DFT-PBEsol run on polar orthorhombic (Pca21) ZrO2 with Co on 6.25% of the cation sites and compensating vacancies on 3.12% of the O sites, stress-free, one quasi-random Zr30Co2O62 cell, uniform polarization reversal with the polar and spacer layers swapping roles (remark: not checked against measurements) finished: polarization switching barrier = 45.2 meV per formula unit, ΔE(reversed − initial), same dopant site occupancy = 40.9 meV per formula unit, spontaneous polarization Ps (half the switched charge along c) = 45.5 μC cm⁻²